DFT results

K2Na2TiTe4 (#21) / PET-MAD-S 1.6 (machine-learned potential) / formation energy from the elements: -1.1 eV per atom
NbAg2Au (#139) / PBEsol+SOC / electronic density of states near the Fermi level (within about 0.2 eV): 0.521 states/eV per atom
Cs2SrZn2Se4 (#12) / optB88-vdW / calculated energy gap: 1.7 eV
SnPS3 (#148), -3% strain along the [11-20] axis, no transverse cell relaxation / GW (G0W0 from PBE) / calculated energy gap: 2.1 eV
HfZr2Cu (#123), biaxially strained by +1.6% in the (001) plane / optB88-vdW / electronic density of states near the Fermi level (within about 0.2 eV): 0.923 states/eV per atom / ⟨vF⟩: 2.960 10⁵ m/s / strain energy per atom: 4.425 meV/atom / avg. in-plane stress (+ = tension): 1.828 GPa
Gd3ScS (#221) / hybrid DFT (HSE06) / c44: 27.33 GPa / max. atomic spin moment ms: 7.319 Bohr magnetons / VRH Poisson's ratio: 0.242 / polycrystalline longitudinal sound velocity: 4.168 km/s / isotropic aggregate VS: 2.432 km/s / Debye temperature (elastic): 256.6 K
RbBrF6 (#166) / DFT (PBEsol) / atomic volume: 17 Å³/atom
HgTe (P42/mnm) / DFT (r2SCAN) / unit-cell parameter a: 8.039 Å / c lattice constant: 4.648 Å / theoretical density: 7.257 g/cm³ / average nearest-neighbour interatomic distance: 2.812 Å [measured: HgTe (F-43m): density 8.079 g/cm³ (single crystal, 290 K)]
In4As2NP (#8) / N12 / formation energy from the elements: 0.1 eV per atom
Ca10CuAg (#139) / DFT-LDA / calculated energy gap: 0.0 eV
In5N2As2Sb (#160) / DFT-LDA / atomic volume: 23 Å³/atom
Cs2PtF6 (#225) / vdW-DF2 / atomic volume: 21 Å³/atom
AuIn2Sn2Sb (#166) / DFT (PBEsol) / electronic density of states near the Fermi level (within about 0.2 eV): 0.398 states/eV per atom / Drude plasma energy ħω_p averaged over directions: 7.632 eV / intraband plasma frequency ωp (E ∥ ab): 8.039 eV / Drude ħω_p (c-axis component): 6.744 eV / ρ × λ (directional average): 9.844 10⁻¹⁶ Ω m² / (ρλ)_ab: 9.275 10⁻¹⁶ Ω m²
SnHg4Se2Te3 (#8) / AM05 / electronic density of states near the Fermi level (within about 0.2 eV): 0.186 states/eV per atom
In2BiSbS2 (#8), [010] axis strained uniaxially by -2% / vdW-DF3-opt1 / atomic volume: 29 Å³/atom
Sn2ZrS4Se2 (P3m1) / rVV10 / c13: 15.16 GPa / c33: 36.19 GPa / c44: 9.76 GPa / VRH Poisson's ratio: 0.260
Ca6S5Se (#12), -3% strain along the [100] axis, no transverse cell relaxation / LAK / calculated direct band gap: 3.497 eV
half-Heusler YPdSb (#216) / PET-MAD-S 1.6+D3(BJ) (machine-learned potential) (remark: without LO-TO splitting) / ω_max(Γ): 176 cm^-1
Ni3C (R-3c) / hybrid DFT (HSE06) / lowest optical-branch frequency at the BZ center (negative for an imaginary mode): 137.2 cm^-1
Nb2C (P-3m1) / BLYP / electronic density of states near the Fermi level (within about 0.4 eV): 0.543 states/eV per atom
Zr3IrZnNiAl3 (P-6) / WC / atomic volume: 17 Å³/atom
V2CO (#123) / MACE-MPA-0 (machine-learned potential) (remark: not the ground state) / G_Hill: 81.75 GPa / Young's modulus (Voigt–Reuss–Hill average): 206.9 GPa / c11: 344.6 GPa / c12: 169.6 GPa / c13: 87.75 GPa / c33: 136.1 GPa
Bi2As2STe5 (#160), fixed Bi2Sb2STe5 cell / rVV10 (remark: doubtful: the gap is so narrow that the bands may be crossed or inverted) / calculated direct band gap: 0.250 eV
ZrAuGa2 (#123), under 1.5 GPa pressure / DFT-LDA / atomic volume: 16 Å³/atom